| Crystal | Space group | Functional | G-modulus [GPa] | Elastic modulus [GPa] | experiment |
|---|---|---|---|---|---|
| Cd2MgSb2 | P4_2/nmc, no. 137 | r2SCAN+rVV10 | 17 | 46 | - |
| BeAu2 | Pnnm, no. 58 | r2SCAN meta-GGA | 39 | 106 | - |
| HgCu2SiTe2Se2 | C2, no. 5 | r2SCAN+rVV10 | 24 | 64 | - |
| platinum diselenide | R-3m, no. 166 | r2SCAN+D4 | 21 | 54 | - |
| Y2PrSr2As4Br | R-3m, no. 166 | r2SCAN+rVV10 | 37 | 91 | - |
| In2MgSe2S2 | P2/m, no. 10 | r2SCAN+rVV10 | 37 | 90 | - |
| In2Cu2Pd5 | Cmmm, no. 65 | r2SCAN meta-GGA | 55 | 149 | - |
| GaZnGeN3 | C222, no. 21 | r2SCAN meta-GGA | 107 | 270 | - |
| SnYGeSi6O | R-3m, no. 166 | r2SCAN meta-GGA | 56 | 140 | - |
| Cu2SiO3 | Cmc2_1, no. 36 | r2SCAN meta-GGA | 16 | 45 | - |
| Bi2MgK4 | R-3m, no. 166 | r2SCAN meta-GGA | 5 | 14 | - |
| YSr3O4 | P2/c, no. 13 | r2SCAN+rVV10 | 70 | 173 | - |
| Mn3Pb2O8 | P2_13, no. 198 | r2SCAN meta-GGA | 22 | 61 | - |
| HgMg2BiNa7TeO12 | C2, no. 5 | r2SCAN meta-GGA | 53 | 134 | - |
| Zn2PdO3 | P42/mmc | r2SCAN meta-GGA | 35 | 97 | - |
| HfZnO3 | R-3c, no. 167 | r2SCAN+rVV10 | 89 | 234 | - |
| Nb2VO4 | P1 | r2SCAN+U | 77 | 198 | - |
| ZnIn6SbO12 | R-3 | r2SCAN meta-GGA | 58 | 153 | - |
| SiTeS | I212121 | r2SCAN+rVV10 | 18 | 44 | - |
| Y2Lu2Ba3O9 | R3, no. 146 | r2SCAN meta-GGA | 52 | 135 | - |
| famatinite Cu3SbS4 | - | r2SCAN meta-GGA | 30 | 80 | - |
| Ir8Sc4Lu3Ca | Pm-3m, no. 221 | r2SCAN meta-GGA | 71 | 184 | - |
| Zn17La2 | R-3m, no. 166 | r2SCAN meta-GGA | 59 | 145 | - |
| copper chromium disulfide | R-3m, no. 166 | r2SCAN+rVV10 | 23 | 64 | - |
| RhYSi2 | Cmcm, no. 63 | r2SCAN+rVV10 | 44 | 118 | - |
| Ga2MgAs2 | R-3m, no. 166 | r2SCAN meta-GGA | 39 | 98 | - |
| Cd4BaSe2S3 | P-4m2, no. 115 | r2SCAN+rVV10 | 18 | 49 | - |
| KYHf3CN4 | P63mc | r2SCAN meta-GGA | 97 | 240 | - |
| PoTe | P2, no. 3 | r2SCAN+rVV10 | 17 | 42 | - |
| zinc-blende indium antimonide | - | r2SCAN meta-GGA | 22 | 58 | shear modulus 23 GPa (isotropic average), Young's modulus 61.9 GPa (zincblende, isotropic polycrystal average) |
| In2PtRu | Fm-3m, no. 225 | r2SCAN+rVV10 | 44 | 122 | - |
| Cd3K2Te4 | Pnma, no. 62 | r2SCAN+rVV10 | 11 | 27 | - |